Relaxed structures from a DFT study of interstitial Be at the In core of the 30° Shockley partial in InP (F-43m)

They can include metastable forms and reference structures, such as a clean host or a free molecule. Learned potentials proposed many of the starting structures, and made any amorphous part.

The defect in the dipole's cell (BeIn288P288), relaxed in r2SCAN:
577
Lattice="22.3452 -20.4671 0.9988 21.172 20.4671 -0.9253 0 0 16.707" pbc="T T T"
P 13.005 9.798 -0.408
In 27.537 7.239 -0.264
P 27.512 9.789 -0.258
In 15.43 10.644 -0.278
In 29.911 10.642 -0.346
P 15.459 13.214 -0.257
P 17.892 6.394 -0.227
P 25.138 6.383 -0.2
In 20.309 7.232 -0.192
P 20.284 9.787 -0.206
In 22.695 10.634 -0.201
P 22.7 13.189 -0.16
In 17.889 14.046 -0.169
In 25.106 14.041 -0.195
P 17.963 16.608 -0.067
P 25.132 16.595 -0.11
In 20.39 17.475 -0.05
In 15.857 0.446 0.037
P 13.52 -0.477 0.144
In 28.007 -2.976 0.231
In 13.549 -3.031 0.296
P 30.53 -7.217 0.391
P 32.977 -3.735 0.365
In 11.179 -6.563 0.487
In 32.949 -6.328 0.482
P 11.226 -4.049 0.498
P 8.741 -7.286 0.621
In 6.349 -3.002 0.744
In 35.42 -3 0.838
P 6.393 -0.44 0.877
In 4.061 0.474 0.998
P 42.936 -0.431 1.109
In 40.543 0.436 1.182
P 4.405 3.008 1.249
P 35.711 -0.449 1.267
In 6.86 3.836 1.309
P 6.92 6.394 1.421
In 35.987 3.932 1.501
P 9.973 -0.634 1.641
P 35.975 6.466 1.557
In 9.36 7.208 1.618
In 33.542 0.684 1.655
P 11.89 2.926 1.72
P 33.563 3.166 1.692
In 31.139 7.293 1.691
P 31.134 9.833 1.728
In 11.794 10.669 1.664
In 14.3 3.829 1.846
P 14.242 6.388 1.764
P 28.752 6.411 1.82
P 16.65 9.797 1.821
In 26.309 10.635 1.841
P 26.405 2.98 1.944
In 28.782 3.864 1.853
P 21.523 6.382 1.904
In 16.664 7.236 1.851
In 23.93 7.231 1.892
P 23.903 9.786 1.885
In 19.072 10.634 1.881
P 19.093 13.194 1.918
P 26.306 13.189 1.879
In 21.508 14.047 1.938
P 31.362 -0.437 2.024
In 26.548 0.429 2.044
P 19.182 2.981 1.955
In 21.591 3.828 1.968
P 21.569 16.606 2.031
In 23.981 17.472 2.005
P 24.163 -0.439 2.095
In 12.244 0.416 2.147
In 19.349 0.432 2.132
P 16.95 -0.423 2.186
P 19.529 -17.475 2.304
In 21.943 -16.61 2.255
P 22.006 -14.053 2.338
In 24.425 -13.202 2.343
In 21.997 -6.386 2.339
P 21.929 -3.831 2.261
In 17.103 -2.975 2.3
In 24.34 -2.989 2.266
In 17.215 -13.172 2.399
P 17.205 -10.625 2.428
P 24.447 -10.642 2.373
In 19.616 -9.782 2.377
In 26.869 -9.799 2.418
P 19.585 -7.229 2.358
P 26.862 -7.235 2.385
In 14.755 -6.398 2.449
P 14.71 -3.844 2.41
P 29.25 -3.817 2.357
In 31.682 -2.982 2.415
In 29.284 -6.387 2.461
In 9.964 -3.098 2.483
P 31.725 -10.68 2.56
In 12.376 -9.81 2.57
P 12.359 -7.264 2.612
P 34.163 -7.218 2.598
In 7.536 -6.435 2.719
In 36.597 -6.407 2.833
P 7.561 -3.885 2.781
In 7.822 0.432 2.811
P 36.651 -3.838 2.932
In 39.097 -3.004 3.022
P 2.97 -0.435 3.103
P 39.306 -0.443 3.249
In 0.586 0.441 3.161
In 36.942 0.467 3.372
P 8.131 2.932 3.382
P 37.104 3.016 3.58
P 10.582 6.313 3.729
In 34.775 7.276 3.668
In 10.591 3.727 3.75
In 32.303 3.985 3.77
P 32.345 6.507 3.779
In 12.998 7.215 3.836
P 13.004 9.791 3.774
In 29.926 10.66 3.831
P 29.972 3.013 3.944
In 27.546 7.25 3.918
P 27.524 9.8 3.921
In 15.429 10.637 3.904
P 15.457 13.205 3.931
In 30.048 0.467 4.028
P 15.525 2.976 3.972
In 17.949 3.825 4.028
In 25.208 3.833 4.036
P 17.884 6.384 3.952
P 25.148 6.386 3.979
In 20.303 7.228 3.988
P 20.285 9.787 3.972
In 22.698 10.639 3.977
P 22.714 13.198 4.017
In 17.884 14.039 4.008
In 25.124 14.057 3.983
P 22.813 2.974 4.064
P 17.947 16.6 4.106
P 25.189 16.618 4.067
In 20.37 17.465 4.128
P 20.584 -0.433 4.208
P 27.702 -0.45 4.159
In 15.661 0.43 4.237
In 22.974 0.424 4.185
P 23.127 -17.469 4.342
In 25.551 -16.608 4.345
In 20.719 -2.985 4.346
In 18.345 -16.603 4.403
P 25.625 -14.052 4.437
In 20.805 -13.196 4.433
P 23.207 -7.237 4.436
P 18.319 -3.836 4.381
P 25.56 -3.842 4.374
In 27.975 -2.994 4.411
P 13.222 -0.431 4.372
P 18.392 -14.047 4.478
In 28.053 -13.209 4.502
P 20.814 -10.639 4.464
P 28.086 -10.645 4.517
In 16.003 -9.792 4.529
In 23.23 -9.794 4.458
P 15.976 -7.243 4.521
In 18.379 -6.389 4.451
In 25.625 -6.4 4.461
In 13.478 -2.98 4.477
P 13.602 -10.653 4.625
In 30.515 -9.803 4.629
P 30.525 -7.226 4.569
P 32.982 -3.757 4.558
In 11.116 -6.352 4.674
In 32.949 -6.348 4.664
P 11.06 -3.764 4.693
P 8.736 -7.257 4.799
In 6.435 -2.997 4.913
In 35.424 -2.968 5.015
P 6.729 -0.437 5.004
In 4.284 0.431 5.144
P 42.877 -0.441 5.288
P 35.676 -0.418 5.421
In 40.498 0.438 5.355
P 4.439 2.986 5.417
In 6.881 3.819 5.466
P 6.93 6.383 5.586
In 35.944 3.909 5.689
P 35.972 6.45 5.748
P 33.514 3.182 5.824
In 9.363 7.208 5.787
In 11.794 10.67 5.843
P 11.84 2.889 5.928
P 14.228 6.365 5.947
In 31.137 7.3 5.893
P 31.133 9.838 5.912
In 33.469 0.671 5.999
In 14.271 3.798 6.036
P 28.755 6.405 6.004
In 16.653 7.224 6.029
P 16.646 9.789 6.002
In 26.309 10.628 6.019
P 31.228 -0.469 6.085
P 19.19 2.98 6.128
P 26.411 2.975 6.133
In 21.598 3.826 6.145
In 28.79 3.856 6.053
P 21.526 6.38 6.079
In 23.933 7.227 6.069
P 23.903 9.781 6.061
In 19.068 10.632 6.057
P 19.091 13.194 6.095
P 26.301 13.18 6.062
In 21.507 14.049 6.111
P 21.569 16.609 6.201
In 23.981 17.483 6.164
P 16.971 -0.432 6.284
P 24.151 -0.443 6.3
In 19.365 0.43 6.272
In 26.534 0.423 6.258
In 21.925 -16.61 6.436
P 21.923 -3.836 6.449
P 19.509 -17.476 6.484
P 21.996 -14.054 6.516
In 24.414 -13.199 6.523
P 19.581 -7.233 6.545
In 21.993 -6.391 6.522
P 14.711 -3.852 6.537
P 29.22 -3.839 6.53
In 17.103 -2.983 6.457
In 24.333 -2.995 6.45
In 17.208 -13.18 6.579
P 17.202 -10.631 6.614
P 24.439 -10.642 6.55
In 19.612 -9.787 6.559
In 26.863 -9.805 6.598
P 26.852 -7.244 6.562
In 14.76 -6.405 6.608
In 29.274 -6.403 6.637
In 31.638 -2.979 6.568
In 12.1 0.404 6.568
P 31.726 -10.681 6.736
In 12.378 -9.816 6.705
P 12.362 -7.271 6.701
P 34.163 -7.218 6.782
In 7.531 -6.452 6.911
In 9.928 -3.095 6.922
In 36.594 -6.394 7.012
P 7.531 -3.906 7.003
P 36.646 -3.822 7.113
In 39.1 -3.014 7.205
P 2.984 -0.421 7.198
In 7.679 0.452 7.234
In 0.585 0.44 7.29
P 39.326 -0.459 7.443
In 36.948 0.393 7.573
P 8.087 2.97 7.582
P 9.929 -0.626 7.751
P 37.077 2.965 7.753
In 34.774 7.305 7.849
In 10.56 3.749 7.944
P 10.573 6.33 7.908
In 32.35 3.976 7.978
P 32.356 6.501 7.979
In 12.994 7.221 8.013
P 13.004 9.798 7.952
In 29.914 10.635 8.021
P 15.556 2.979 8.146
P 30.01 2.997 8.13
P 17.893 6.393 8.127
In 27.544 7.233 8.104
P 20.284 9.787 8.147
P 27.515 9.783 8.101
In 15.428 10.648 8.081
P 15.455 13.219 8.112
In 30.089 0.438 8.207
P 22.809 2.97 8.246
In 17.966 3.84 8.2
In 25.207 3.824 8.223
P 25.144 6.378 8.16
In 20.31 7.231 8.162
In 22.696 10.633 8.152
P 22.7 13.189 8.193
In 17.887 14.045 8.188
In 25.106 14.04 8.158
P 25.131 16.594 8.243
P 17.956 16.606 8.291
In 20.382 17.476 8.305
P 27.736 -0.453 8.364
P 20.545 -0.427 8.396
In 15.859 0.446 8.391
In 22.949 0.418 8.383
P 23.129 -17.472 8.51
In 25.557 -16.611 8.505
In 20.704 -2.979 8.526
P 13.521 -0.477 8.498
In 18.312 -16.621 8.583
P 25.628 -14.054 8.603
In 20.797 -13.205 8.613
P 20.813 -10.648 8.642
In 23.228 -9.799 8.639
P 23.209 -7.242 8.615
In 18.366 -6.382 8.631
In 25.626 -6.402 8.641
P 18.298 -3.827 8.562
P 25.562 -3.844 8.555
In 27.976 -3 8.596
P 18.384 -14.064 8.655
In 28.059 -13.22 8.67
P 28.089 -10.652 8.693
In 15.992 -9.782 8.708
P 15.958 -7.23 8.703
P 30.527 -7.223 8.744
P 32.976 -3.729 8.716
In 13.55 -3.031 8.651
P 13.579 -10.615 8.805
In 30.516 -9.802 8.807
In 11.179 -6.563 8.843
In 32.945 -6.324 8.837
In 33.541 0.642 8.758
P 11.228 -4.049 8.853
P 8.743 -7.291 8.979
In 6.349 -3.004 9.095
In 35.43 -2.963 9.214
P 6.389 -0.441 9.229
In 4.057 0.474 9.349
P 42.917 -0.429 9.468
In 40.518 0.434 9.548
P 4.405 3.008 9.602
P 35.698 -0.427 9.726
In 6.86 3.838 9.663
P 6.92 6.396 9.777
In 35.935 3.872 9.866
P 35.965 6.419 9.912
P 9.972 -0.635 9.996
In 9.36 7.212 9.973
In 11.793 10.681 10.02
P 11.89 2.926 10.074
P 33.539 3.013 10.057
P 14.242 6.388 10.118
In 31.142 7.284 10.089
P 31.136 9.826 10.1
In 14.3 3.829 10.199
In 28.816 3.836 10.234
P 28.761 6.39 10.185
In 16.664 7.235 10.203
In 23.931 7.23 10.247
P 16.651 9.796 10.175
P 23.904 9.785 10.238
In 19.072 10.635 10.234
In 26.309 10.634 10.197
P 26.306 13.188 10.233
P 31.437 -0.378 10.31
P 19.184 2.98 10.309
P 26.427 2.974 10.314
In 21.593 3.827 10.325
P 21.524 6.382 10.258
P 19.094 13.194 10.273
In 21.508 14.048 10.29
P 21.568 16.607 10.383
In 23.979 17.474 10.356
P 16.952 -0.423 10.541
P 24.184 -0.439 10.477
In 12.243 0.416 10.5
In 19.351 0.431 10.49
In 26.576 0.425 10.46
In 21.927 -16.614 10.607
P 21.929 -3.834 10.62
In 24.34 -2.991 10.63
P 19.508 -17.477 10.658
P 22 -14.057 10.693
In 24.42 -13.204 10.697
P 24.445 -10.644 10.727
In 19.609 -9.791 10.732
P 19.583 -7.236 10.714
P 26.864 -7.233 10.739
In 21.994 -6.389 10.696
P 29.251 -3.81 10.707
In 17.104 -2.976 10.655
In 31.672 -2.929 10.746
In 17.2 -13.194 10.753
P 17.199 -10.642 10.782
In 26.868 -9.798 10.771
In 14.755 -6.4 10.805
In 29.288 -6.38 10.812
P 14.711 -3.845 10.765
In 9.963 -3.099 10.836
P 31.726 -10.676 10.917
In 12.378 -9.814 10.928
P 12.359 -7.267 10.968
P 34.16 -7.203 10.956
In 7.535 -6.435 11.073
P 7.56 -3.885 11.134
In 36.59 -6.38 11.197
In 7.819 0.434 11.161
P 36.637 -3.807 11.319
In 39.091 -3.007 11.384
P 2.968 -0.433 11.456
In 0.583 0.443 11.513
P 39.309 -0.45 11.634
In 33.533 0.676 11.676
P 8.132 2.933 11.734
In 36.949 0.442 11.872
P 37.093 3.007 11.949
In 34.786 7.262 12.023
In 10.591 3.729 12.103
P 10.582 6.315 12.083
P 13.005 9.795 12.126
In 32.376 3.92 12.239
P 32.372 6.449 12.155
In 12.998 7.218 12.188
In 29.923 10.664 12.192
P 15.524 2.975 12.325
P 30.02 2.979 12.321
P 17.884 6.383 12.304
P 25.148 6.386 12.334
In 20.301 7.229 12.339
In 27.548 7.243 12.274
P 20.285 9.787 12.324
P 27.524 9.796 12.275
In 15.43 10.64 12.255
In 22.697 10.64 12.329
P 15.46 13.207 12.28
In 25.123 14.059 12.334
P 22.818 2.975 12.42
In 17.947 3.824 12.38
In 25.214 3.833 12.394
P 22.715 13.199 12.369
In 17.887 14.041 12.364
P 25.189 16.62 12.418
In 30.208 0.424 12.523
P 17.951 16.601 12.465
In 20.373 17.464 12.481
P 20.588 -0.433 12.567
P 27.817 -0.44 12.554
In 15.657 0.43 12.589
In 22.98 0.425 12.553
P 23.125 -17.467 12.69
In 25.55 -16.605 12.695
P 18.32 -3.838 12.736
P 25.579 -3.833 12.733
In 20.72 -2.985 12.703
P 13.22 -0.432 12.724
In 18.329 -16.606 12.764
P 18.389 -14.051 12.833
P 25.627 -14.047 12.789
In 20.802 -13.196 12.788
P 20.815 -10.639 12.819
In 23.232 -9.79 12.813
P 23.215 -7.232 12.791
In 18.379 -6.391 12.806
In 25.635 -6.392 12.817
In 13.477 -2.981 12.831
In 27.999 -2.99 12.777
In 28.055 -13.201 12.856
P 28.091 -10.636 12.871
In 16.004 -9.799 12.883
P 15.977 -7.249 12.875
P 30.535 -7.206 12.92
P 32.983 -3.708 12.896
P 13.604 -10.666 12.978
In 30.519 -9.787 12.984
In 11.114 -6.352 13.028
In 32.951 -6.301 13.014
P 11.06 -3.764 13.046
P 8.734 -7.255 13.155
In 6.434 -2.995 13.264
In 35.41 -2.87 13.399
P 6.731 -0.436 13.355
In 4.287 0.434 13.494
P 42.891 -0.443 13.647
In 40.517 0.439 13.726
P 4.44 2.989 13.767
In 6.882 3.822 13.818
P 35.542 -0.318 13.926
P 6.932 6.387 13.938
Be 33.606 0.705 14.133
In 35.907 3.872 14.06
P 35.962 6.419 14.105
In 9.365 7.213 14.14
P 33.575 2.878 14.248
In 31.146 7.285 14.246
In 11.795 10.681 14.192
P 11.84 2.89 14.28
P 14.229 6.365 14.298
P 31.135 9.826 14.262
In 14.27 3.799 14.389
In 28.806 3.845 14.4
P 21.522 6.383 14.431
P 28.76 6.398 14.355
In 16.654 7.223 14.381
In 23.928 7.232 14.419
P 16.648 9.787 14.351
P 23.9 9.785 14.413
In 19.069 10.631 14.41
In 26.305 10.632 14.368
P 19.095 13.192 14.449
P 26.299 13.183 14.414
P 19.185 2.981 14.479
P 26.421 2.974 14.486
In 21.592 3.829 14.493
In 21.51 14.048 14.464
In 23.985 17.483 14.517
P 16.965 -0.433 14.636
P 31.687 -0.269 14.571
In 19.356 0.431 14.621
In 26.581 0.423 14.622
P 21.574 16.607 14.553
P 24.186 -0.436 14.655
P 19.521 -17.472 14.834
In 21.933 -16.603 14.786
P 21.933 -3.832 14.804
In 17.1 -2.984 14.81
In 24.345 -2.989 14.806
P 22.005 -14.046 14.869
In 17.198 -13.196 14.935
In 24.422 -13.186 14.875
P 24.453 -10.627 14.903
In 19.61 -9.79 14.912
P 19.584 -7.234 14.898
P 26.883 -7.213 14.916
In 21.997 -6.388 14.875
P 14.709 -3.855 14.89
P 29.298 -3.772 14.884
In 31.715 -2.833 14.922
In 12.099 0.405 14.92
P 17.199 -10.642 14.968
In 26.877 -9.78 14.951
In 14.759 -6.407 14.96
In 29.309 -6.349 14.989
P 31.729 -10.674 15.088
In 12.377 -9.82 15.055
P 12.361 -7.275 15.053
P 34.163 -7.204 15.126
In 7.528 -6.445 15.263
In 9.927 -3.094 15.274
In 36.595 -6.384 15.354
P 7.529 -3.901 15.355
P 36.653 -3.813 15.45
In 39.104 -2.998 15.56
P 2.996 -0.421 15.55
In 0.602 0.443 15.643
In 7.68 0.453 15.587
P 39.322 -0.443 15.804
In 36.951 0.453 15.906
P 8.087 2.971 15.934
P 9.929 -0.625 16.101
P 37.12 3.006 16.115
In 34.766 7.304 16.191
In 10.56 3.749 16.297
In 32.38 3.906 16.257
P 10.573 6.33 16.26
P 32.366 6.449 16.311
In 12.995 7.221 16.364
In 30.22 0.464 16.548
P 15.554 2.979 16.498
P 30.015 3.011 16.492
P 22.801 2.973 16.592
In 17.964 3.841 16.552
In 25.197 3.831 16.561
P 20.537 -0.427 16.741
P 27.834 -0.424 16.706
In 22.937 0.42 16.715
P 23.136 -17.468 16.86
In 18.348 -16.601 16.938
In 25.562 -16.608 16.857
P 18.297 -3.827 16.913
P 25.589 -3.827 16.906
In 20.702 -2.979 16.876
P 18.398 -14.047 17.01
P 25.631 -14.05 16.955
In 20.809 -13.192 16.965
In 28.062 -13.216 17.022
P 20.822 -10.636 16.995
P 28.092 -10.647 17.045
In 23.238 -9.787 16.99
P 23.222 -7.23 16.966
In 18.366 -6.382 16.982
In 25.641 -6.386 16.991
In 15.99 -9.784 17.058
P 15.958 -7.231 17.054
P 13.576 -10.616 17.155
In 30.518 -9.797 17.158
